Q: What does GGA-PBEsol give for Bi2ZnK2Cs2 in R-3m?
A: The formation energy per atom is -0.36 eV per atom.

Task: estimate the GGA-PBEsol result for Fe8Zr2SiGe3 in Amm2 (ferromagnetic).
Answer: formation energy per atom -0.43 eV per atom

Q: What does LDA give for VCu3S3Te in R3m?
A: The formation energy per atom is -0.59 eV per atom.

Task: estimate the r²SCAN result for AuNiZr2 in Pmc21.
Answer: formation energy per atom -0.49 eV per atom